{"formula": "In-Sn-Cu compound InSnCu2", "sg": "No. 164", "case": "ordered P-3m1 structure with 75% unlike-atom pairs", "xc": "HSE06", "remark": "doubtful: it includes the strain energy of another functional's geometry", "total energy minus that of the P-3m1 configuration in which 50% of pairs are unlike [meV per atom]": -1.142}